Simulation summary

HSE06 hybrid DFT gives PdNiCu3 (C2/c) (on the lattice of PdAuCu3) a density of states within about 0.2 eV of the Fermi level of 0.323 states/eV per atom. mBEEF predicts that Ti2Ru6C (Fm-3m, cubic) has a density of states within about 0.2 eV of the Fermi level of 0.814 states/eV per atom. OFR2 gives Ta5Nb4 (I4/mmm) a density of states within about 0.2 eV of the Fermi level of 1.408 states/eV per atom. DFT-LDA predicts that CoPt2PdSi4 (Pm, monoclinic) has a density of states within about 0.2 eV of the Fermi level of 0.260 states/eV per atom. r2SCAN meta-GGA gives Gd3InO (Pm-3m, cubic) a density of states within about 0.2 eV of the Fermi level of 0.603 states/eV per atom, a spin polarisation near the Fermi level of 29.45 % and a largest spin moment on one atom of 6.997 μB. r2SCAN meta-GGA gives ordered Sr0.25Ca0.75Cu (P3m1, trigonal) a density of states within about 0.2 eV of the Fermi level of 0.519 states/eV per atom, a shear modulus (Hill average) of 13.32 GPa, a Young's modulus (Hill average) of 34.79 GPa, an elastic constant C11 of 66.39 GPa, an elastic constant C12 of 31.16 GPa and an elastic constant C13 of 13.77 GPa. r2SCAN meta-GGA predicts that LuNiPb (P6_3mc, hexagonal) has a density of states within about 0.2 eV of the Fermi level of 0.706 states/eV per atom. DFT (PBEsol) gives Ag9Cu (C2/m, monoclinic) (8 GPa) a density of states within about 0.2 eV of the Fermi level of 0.242 states/eV per atom. MS-PBEl predicts that RhAl5 (P-3m1, trigonal) has a density of states within about 0.2 eV of the Fermi level of 0.456 states/eV per atom. HSE06 hybrid DFT predicts that TaCo2Ni (I-4m2, tetragonal) (+1.5% [100]/[001] shear strain) has a density of states within about 0.2 eV of the Fermi level of 0.328 states/eV per atom, a spin polarisation near the Fermi level of -16.22 %, a largest spin moment on one atom of 2.006 μB, an energy relative to the unstrained cell of 1.168 meV/atom and a shear stress of 1.964 GPa. DFT (PBEsol) gives Pd3Zn2In (P4/mmm) (-3.6% uniaxial strain along [100]) a density of states within about 0.2 eV of the Fermi level of 0.299 states/eV per atom, an energy relative to the unstrained cell of 0.883 meV/atom and a uniaxial stress, positive in tension of -1.799 GPa. v2-sregTM gives ordered Fe3Sn0.5Si0.5 (P4/mmm, tetragonal) a density of states within about 0.2 eV of the Fermi level of 0.796 states/eV per atom, a spin polarisation near the Fermi level of -25.00 % and a largest spin moment on one atom of 2.609 μB. optB88-vdW predicts that AuGe4 (Ccce, orthorhombic) has a density of states within about 0.2 eV of the Fermi level of 0.401 states/eV per atom. SCAN+rVV10 gives Mo2CrMn (Fm-3m, cubic) a density of states within about 0.2 eV of the Fermi level of 0.883 states/eV per atom and a mean Fermi velocity of 3.523 10⁵ m/s. DFT (PBEsol) predicts that tantalum carbide (P-62m, hexagonal) (-3% (10-10) biaxial strain) has a density of states within about 0.2 eV of the Fermi level of 0.620 states/eV per atom, an energy relative to the unstrained cell of 19.71 meV/atom and a mean in-plane stress, positive in tension of -9.673 GPa. r2SCAN+rVV10 predicts that Ni3AuC (Pm-3m, cubic) has a density of states within about 0.2 eV of the Fermi level of 0.641 states/eV per atom, a spin polarisation near the Fermi level of 15.63 % and a largest spin moment on one atom of 0.297 μB.